Formula	Case	Method	Remark	Result
Si(100)-(2×1), with one H on each dimer atom	etch step (*Si)2(*SiH)SiH + H2O(g) + H2O(g) → (*Si)(*SiH)SiH(OH) + *SiH + H2O(g) (H2O breaking the Si-Si back bond, with a second H2O as the proton's relay), 1.18 nm² cell	r²SCAN+rVV10	-	change in zero-point energy from the adsorbed state to the transition state -0.09 eV; change in zero-point energy from the separated reactants to the transition state 0.04 eV; zero-point correction to the co-adsorption energy of both molecules before reaction 0.14 eV; zero-point energy correction to the reaction energy, from separated reactants to separated products 0.01 eV
dried amorphous SiO2, with strained, exposed Si and 1.4 free OH per nm²	reaction O-H* + SiMe3(NMe2) → O-SiMe3* + HNMe2 (first ligand exchange), 1.45 nm² cell	r²SCAN+rVV10	a more strongly bound state lies off this path; one patch of a glass that a learned potential made	ΔE_ZPE of the intrinsic activation barrier (adsorbed state → TS) 0.05 eV; ZPE shift of the initial-state adsorption energy (before reaction) 0.00 eV